Calculated properties

rhombohedral Cu3K2CsP2 (No. 166) was studied in r²SCAN+rVV10, where its DOS effective mass m_d* of the conduction band equals 0.42 m_0, its N_C (300 K) equals 6.7e+18 per cm³, its CB1–CB2 separation equals 0.48 eV, its hole effective mass equals 0.95 m_0, its effective hole mass for density of states calculations equals 1.8 m_0 and its valence band effective density of states N_v at 300 K equals 6.1e+19 per cm³.